With r2SCAN molecular dynamics, we obtain for the recoil ejection of H3O from the surface of α-quartz SiO2(0001) with 9.7 geminal silanols per nm², then modified (added HCl: 4.2 per nm²) (kick along the outward normal to the group H3O as a whole, which has no covalent bonds to the surface and whose O is outermost, 1.44 nm² cell at 0 K, one trajectory after a recoil of 7.099 eV) a strongest force attracting the H3O species back towards the surface of 1.39 eV/Å, a H3O height relative to its initial position at maximum force of 1.33 Å, an ejection angle from the surface normal as the H3O clears the surface of 1 degrees, a lateral KE of the ejected H3O as it comes clear of 0.00 eV, a ro-vibrational KE of H3O upon detachment from the surface of 0.02 eV and a slab KE as the H3O fragment clears the surface of 0.09 eV.